Simulation summary

- SH-loss channel giving rearranged [Ta(SH)₃]⁻ in gas-phase DEA to Ta(SH)₄: PBE0-D3(BJ)//ωB97X-D3(BJ) (remark: not checked against measurements) thermochemical threshold at 0 K 0.50 eV
- the gas-phase dissociative ionization e⁻ + SiH2(OMe2) → SiH(OMe2)⁺ + H + 2 e⁻: ωB97M-V//ωB97X-D3(BJ) (remark: not checked against measurements) thermochemical threshold at 0 K 9.12 eV
- gas-phase ion-pair formation e⁻ + SiMe3(CF3) → SiMe3⁺ + CF3⁻ + e⁻: B2GP-PLYP-D3(BJ)//ωB97X-D3(BJ) (remark: not checked against measurements) thermochemical threshold at 0 K 8.44 eV
- gas-phase electron–CBr₃ collision process yielding the CBr₂⁺ fragment ion, a neutral Br atom and 2 free electrons: B2GP-PLYP-D3(BJ)//ωB97X-D3(BJ) (remark: not checked against measurements) thermochemical threshold at 0 K 11.01 eV
- the gas-phase dissociative electron attachment e⁻ + Si(iPr)Cl3 → SiCl3⁻ + iPr: r2SCAN-D4//ωB97X-D3(BJ) (remark: not checked against measurements) thermochemical threshold at 0 K 0.64 eV
- gas-phase dissociative ionization e⁻ + GeH(OMe)3 → GeH(OMe)2⁺ + OCH3 + 2 e⁻: PBE0-D3(BJ)//ωB97X-D3(BJ) (remark: not checked against measurements) thermochemical threshold at 0 K 10.73 eV
- gas-phase dissociative ionization e⁻ + SiMe2Et → SiMe2 + C2H5⁺ + 2 e⁻: r2SCAN-D4//ωB97X-D3(BJ) (remark: not checked against measurements) thermochemical threshold at 0 K 10.88 eV
- dissociative electron capture by gaseous TaCl₂Br₂ to give TaClBr₂⁻ and atomic chlorine: ωB97M-V//ωB97X-D3(BJ) (remark: not checked against measurements) thermochemical threshold at 0 K 2.84 eV
- reaction GaBr(g) + e⁻ → Ga⁺(g) + Br⁻(g) + e⁻: B2GP-PLYP-D3(BJ)//ωB97X-D3(BJ) (remark: not checked against measurements) thermochemical threshold at 0 K 6.90 eV
- gas-phase ion-pair formation e⁻ + GaH3(thf) → GaH3⁻ + THF⁺ + e⁻, thf: tetrahydrofuran: CCSD(T)//ωB97X-D3(BJ) (remark: not checked against measurements) thermochemical threshold at 0 K 9.87 eV
- gas-phase dissociative electron attachment e⁻ + Si(nPr)F2 → SiF2 + nPr⁻: CCSD(T)//ωB97X-D3(BJ) (remark: not checked against measurements) thermochemical threshold at 0 K 1.63 eV
- ion-pair production in the gas phase (e + AgCl(CO) → Ag(CO)⁺ + Cl⁻ + e): B2GP-PLYP-D3(BJ)//ωB97X-D3(BJ) (remark: not checked against measurements) thermochemical threshold at 0 K 7.19 eV
- gas-phase ion-pair formation e⁻ + InMeF2 → InF2⁻ + CH3⁺ + e⁻: B2GP-PLYP-D3(BJ)//ωB97X-D3(BJ) (remark: not checked against measurements) thermochemical threshold at 0 K 9.24 eV
- gas-phase dissociative electron attachment e⁻ + WCp(CO)(NO) → W(CO)(NO)⁻ + Cp: ωB97M-V//ωB97X-D3(BJ) (remark: not checked against measurements; a ground state's spin is unsure; spin-contaminated) thermochemical threshold at 0 K 3.38 eV
- ion-pair production in the gas phase (e + AsFBr → AsF⁺ + Br⁻ + e): CCSD(T)//ωB97X-D3(BJ) (remark: not checked against measurements) thermochemical threshold at 0 K 8.70 eV
- the gas-phase dissociative ionization e⁻ + InCl2(OEt) → InCl2 + OEt⁺ (rearranged) + 2 e⁻: PBE0-D3(BJ)//ωB97X-D3(BJ) (remark: not checked against measurements) thermochemical threshold at 0 K 9.07 eV